formula  symmetry  system  experiment  method  remark  effective mass of electrons [m_e]
monoclinic PtPdSe2S2  P21/c  +0.8% isotropic strain within the (001) plane  -  DFT-PBE  doubtful: it relaxed to a cell whose proportions differ from the given one's by over 8%  0.83
orthorhombic TiSiO4  Cmmm  -  -  WC  -  0.82
Ga3AlN4  Cm  +3% uniaxial strain along [001], other dimensions held  -  DFT-PBEsol  -  0.19
hexagonal BN  -  at 3 gigapascals  -  DFT-PBE  -  0.44
CuAlCl2Br2  Cm  +2% uniaxial strain along [010]  -  PBE+D3(BJ)  -  0.40
tetragonal AgInS2  -  -  -  DFT-PBEsol  doubtful: the gap is so narrow that the bands may be inverted  0.06
Mg2HfZrO6  Fm-3m  -  -  DFT-r2SCAN  -  0.30
trigonal ScInAlN3  P3m1  -  -  AM05  -  0.46
Cu2WS4  -  freestanding sheet, uniaxial ΔL/L0 = +4% along the in-plane direction orthogonal to a shortest lattice vector  -  PW91+U  doubtful  1.23
rhombohedral MgZnNBr  R3m  at 0.5 gigapascals  -  RPBE+D3  -  0.15
KLaSn2O6  P4/mmm  -  -  DFT-PBEsol  -  0.21
GaAlAsSb  R3m  -1.5% biaxial strain in the (0001) plane  -  DFT-PBEsol  doubtful: the gap is so narrow that the bands may be inverted  0.20
rhombohedral Na2BiSbO6  R3  -  -  SCAN  -  0.44
monoclinic GeSi2O6  C2  -4.5% isotropic strain within the (001) plane  -  vdW-DF2  -  0.55
cubic K2ScCuI6  Fm-3m  -  -  DFT-PBEsol  -  0.51
theta-Al2O3  -  -  -  DFT (LDA)  -  0.41
monoclinic HgZn5S4Se2  Cm  +1.5% isotropic strain within the (001) plane  -  DFT-PBE  -  0.11
orthorhombic HgGeSe2  Pmn21  +2.4% isotropic strain within the (001) plane  -  DFT-PBEsol  -  0.24
cubic BaTiO3  -  at 3 gigapascals  BaTiO3 (P4mm): electron mass = 6.5 m_e (n-type)  DFT-PBE  -  0.59
trigonal GeSi5  P3m1  ε_[0001] = -2%, uniaxial  -  DFT-PBE  -  0.29
trigonal CdPbTe2  P3m1  -  -  DFT-r2SCAN  -  0.32
rhombohedral ScAl3O6  R3  -  -  BLYP  -  2.98
trigonal W3MoSe6Te2  P3m1  +1.5% isotropic strain within the (0001) plane  -  rev-vdW-DF2  doubtful  0.59
TiGeSi4N8  F-43m  -  -  DFT-PBEsol  doubtful  2.00